crystal & theory & remark & 0 K thermochemical threshold energy [eV] \\
\hline
gas-phase dissociative ionization e⁻ + Ni(NMe2)2 → Ni(NMe2) + NMe2⁺ + 2 e⁻ & r2SCAN-D4//ωB97X-D3(BJ) & not checked against measurements; a ground state's spin is unsure; the ion is taken intact, though it has a lower isomer & 11.53 \\